Computed values

* amorphous InGaO_x (In/Ga = 3/1), O atom (neighbours In at 2.11 Å (which has 6 O), In at 2.14 Å (5 O), In at 2.15 Å (6 O), In at 2.58 Å (7 O)), undefected host, quenched structure no. 7, broadening width 1 eV, energies corrected to reproduce the experimental peak in ZnO: r²SCAN with half a core hole (remark: such values missed their lab check; a learned potential made the glass) oxygen K-edge XAS onset (0.25 Mb cross-section threshold) 531.23 eV, O K-edge XAS intensity-weighted average energy (IWAE, 528–548 eV) 538.40 eV, location of the 1st of 2 maxima in the O K-edge absorption cross-section 532.7 eV, O K-edge NEXAFS peak energy (2nd peak out of 2) 537.3 eV